Computed values

RhIr (C2/m) was studied in time-dependent r2SCAN, where its energy of the dominant peak in the electron energy-loss spectrum from time-dependent DFT equals 33.9 eV.